First-principles data

Within r²SCAN, the (110) surface of SmCu6In6 (space group Immm) is found to have a surface energy of 1.02 J/m2.